Computed values

crystal, case, functional, shortest bond length Ir-Ir [Å], longest bond length Ir-Ir [Å], bond length Ir-Cl (to the adsorbate) [Å]
Ir(111) surface with a 1/4 ML (2×2) oxygen overlayer in fcc hollow sites, "surface Ir atom (bonded to 9 Ir, and to Cl of the adsorbate; 1.2 Å below the adsorbate-free surface's top heavy atom) beside adsorbed atomic Cl, coverage 0.98 per nm²", r2SCAN+rVV10, 2.71, 2.74, 2.29